Simulation summary

Calculations on a pair made of a Ge vacancy defect and an interstitial H atom (Vac_Ge–H_i) in α-quartz GeO2 (charge -3, atom: O with 1 H at 1.06 Å and 1 Ge at 1.72 Å, 1.1 Å from the defect) with r2SCAN ΔSCF (remark: such values missed their lab check; an unsure alignment) yield a core-level O 1s binding-energy shift (relative to the perfect crystal) of -2.35 eV and an initial-state part of the O 1s shift (relative to the perfect crystal) of -2.59 eV.